Calculated properties

In experiments on ZnSe (P63mc), the band gap is 2.8 eV (wurtzite). r²SCAN gives wurtzite zinc selenide a computed minimum direct band gap of 1.917 eV.

GW (G0W0 from PBE) gives Se1 Te1 W1 (P$\bar{6}$m2) a computed minimum direct band gap of 0.997 eV.

PBE0@PBE gives Al4TeSeS2 (P3m1) (on the lattice of Ga4TeSeS2) a computed minimum direct band gap of 2.592 eV.

PBE0 predicts that Ni1 Rb2 Te2 (Immm) (-2% uniaxial strain along [010]) has a computed minimum direct band gap of 2.678 eV.

GW (G0W0 from PBEsol) predicts that ordered GaP$_{0.75}$As$_{0.25}$ (P$\bar{4}$m2) (-1.6% biaxial strain in the (001) plane) has a computed minimum direct band gap of 1.933 eV.

HSE06@PBE predicts that ordered CdSe$_{0.25}$Te$_{0.75}$ (Pmm2) (-4.5% biaxial strain in the (100) plane) has a computed minimum direct band gap of 1.079 eV.

PBE0 predicts that Cd2SeTe (P3m1) (on the lattice of Hg2SeTe) has a computed minimum direct band gap of 1.446 eV.

GGA-PBE predicts that Ca2 F6 Sr1 (I4/mmm) (+3% uniaxial strain along [100]) has a computed minimum direct band gap of 7.283 eV.

GGA-PBEsol gives Al1 In1 O4 Sr1 (R3m) (on the lattice of CaInAlO4) a computed minimum direct band gap of 2.414 eV.

As measured, Mg0.4Zn0.6O (alloy, wurtzite, P63mc) has an optical gap of 4.35 eV (film, 298 K, direct-gap plot, excitonic edge, barrier layer, optical transmittance). GGA-PBE predicts that ordered Mg$_{0.4}$Zn$_{0.6}$O (R3m) has a computed minimum direct band gap of 1.367 eV.

GGA-PBEsol gives SnGe3Se4 (Cm) (remark: doubtful: the gap is so narrow that the bands may be crossed or inverted) a computed minimum direct band gap of 0.082 eV.

GGA-PBE predicts that Ga2 In1 P3 (Cmc2$_{1}$) (+2% uniaxial strain along [100]) has a computed minimum direct band gap of 1.007 eV.

GW (G0W0 from PBE) predicts that sodium hydrosulfide (P2$_{1}$/m) has a computed minimum direct band gap of 5.321 eV.

PBE0@PBE predicts that Ge1 O3 Sn1 (C2/m) (+1.5% biaxial strain in the (001) plane) has a computed minimum direct band gap of 2.430 eV.

GW (G0W0 from PBE) predicts that ordered W$_{0.5}$Mo$_{0.5}$STe (P3m1) (+1.6% uniaxial strain along [1-100]) has a computed minimum direct band gap of 1.659 eV.

HSE gives pyrochlore Lu2Ti2O7 (Fd-3m) (-1% biaxial strain in the (001) plane) a computed minimum direct band gap of 4.080 eV.